Simulation summary

Compound  Space group  System  Theory  Remark  Quadrupole coupling constant of ⁶⁷Zn [MHz]
zincite (zinc oxide)  -  Zn-site Na complexed with Zn-site Ag, charge 0, spin 1, about Cs symmetry, nucleus: Zn with 4 O at 1.95 to 1.96 Å, 3.35 Å from the atom with the most spin, mean of 2 alike  r2SCAN on HSE06 geometries  the sign means little, as η is near 1  5.72
alpha-aluminum oxide  -  Al-site Zn complexed with Al-site Mg, charge 0, spin 1, about C1 symmetry, nucleus: Zn with 6 O at 1.92 to 2.24 Å, part of the defect, 2.24 Å from the atom with the most spin  PBEsol on HSE06 geometries  the sign means little, as η is near 1  -9.56
InGaZnO4  P2/m  W on Ga's site, Ga and Zn ordered in rows, charge +1, spin 1, about Cs symmetry, nucleus: Zn with 4 O at 1.95 to 2.03 Å, 3.24 Å from the atom with the most spin, mean of 2 alike  r2SCAN on HSE06 geometries  the sign means little, as η is near 1  8.83